[hybrid DFT (HSE06)] wurtzite-type Al0.75Sc0.25N containing Ge at 6.25% of cation sites and charge-balancing cation vacancies at 2.08% of cation sites, stress-free, one quasi-random Al32Sc12Ge3N48 cell (remark: the same calculation in r2SCAN+rVV10 missed its lab check): electromechanical coupling kt² = 15.4 %
[r2SCAN+rVV10] wurtzite Ga0.75Sc0.25N with 2.08% Lu on the cation sublattice, stress-free, one quasi-random Ga35Sc12LuN48 cell (remark: not checked against measurements): electromechanical coupling kt² = 7.8 %
[r2SCAN+rVV10] AlN (wurtzite), Mg content 16.7% and Zr content 16.7% of cation sites, (0001) film at -1% biaxial strain, one quasi-random Al32Mg8Zr8N48 cell (remark: this method missed its lab check): electromechanical coupling kt² = 13.2 %
[DFT (LDA)] AlN (wurtzite), Mg content 16.7% and Hf content 16.7% of cation sites, stress-free, one quasi-random Al32Mg8Hf8N48 cell (remark: the same calculation in r2SCAN+rVV10 missed its lab check): electromechanical coupling kt² = 21.6 %
[r2SCAN+rVV10] AlN (wurtzite), Ga content 8.33% and La content 8.33% of cation sites, stress-free, one quasi-random Al40Ga4La4N48 cell (remark: this method missed its lab check): electromechanical coupling kt² = 6.3 %
[DFT-PBEsol] AlN (wurtzite), Ca content 4.17% and Si content 4.17% of cation sites, stress-free, one quasi-random Al44Ca2Si2N48 cell (remark: the same calculation in r2SCAN+rVV10 missed its lab check): electromechanical coupling kt² = 7.5 %
[DFT (LDA)] wurtzite Al0.75Sc0.25N with La on 8.33% of the cation sites, (0001) film at +3% biaxial strain, one quasi-random Al32Sc12La4N48 cell (remark: the same calculation in r2SCAN+rVV10 missed its lab check): electromechanical coupling kt² = 32.5 %
[r2SCAN+rVV10] wurtzite AlN with Zn on 8.33% of the cation sites and Sn on 8.33% of the cation sites, stress-free, one quasi-random Al40Zn4Sn4N48 cell (remark: this method missed its lab check): electromechanical coupling kt² = 7.1 %
[r2SCAN+rVV10] AlN (wurtzite), Mg content 25% and Ta content 12.5% of cation sites, stress-free, one quasi-random Al30Mg12Ta6N48 cell (remark: this method missed its lab check): electromechanical coupling kt² = 15.4 %
[r2SCAN+rVV10] wurtzite ZnO with Mg on 33.3% of the cation sites, (0001) film at -3% biaxial strain, one quasi-random Zn32Mg16O48 cell (remark: not checked against measurements): electromechanical coupling kt² = 5.7 %
[DFT (r2SCAN)] GaN (wurtzite), Ca content 4.17% and Si content 4.17% of cation sites, stress-free, one quasi-random Ga44Ca2Si2N48 cell (remark: not checked against measurements): electromechanical coupling kt² = 1.6 %
[hybrid DFT (HSE06)] wurtzite GaN:O with 12.5% anion-site substitution and 4.17% of cation sites vacant for charge compensation, stress-free, Ga46N42O6 cell (remark: not checked against measurements): electromechanical coupling kt² = 1.8 %
[DFT (LDA)] wurtzite GaN with Gd on 8.33% of the cation sites, (0001) film at 0% biaxial strain, one quasi-random Ga44Gd4N48 cell (remark: not checked against measurements): electromechanical coupling kt² = 3.3 %
[hybrid DFT (HSE06)] wurtzite GaN with Mg on 25% of the cation sites and W on 8.33% of the cation sites, stress-free, one quasi-random Ga32Mg12W4N48 cell (remark: not checked against measurements): electromechanical coupling kt² = 2.7 %
[hybrid DFT (HSE06)] ZnO (wurtzite), Li content 16.7% and In content 16.7% of cation sites, stress-free, one quasi-random Zn32Li8In8O48 cell (remark: not checked against measurements): electromechanical coupling kt² = 13.6 %
[DFT (LDA)] charge-compensated wurtzite AlN with 4.17% of the cation sites and 4.17% of the N sites vacant, stress-free, Al46N46 cell (remark: the same calculation in r2SCAN+rVV10 missed its lab check): electromechanical coupling kt² = 9.0 %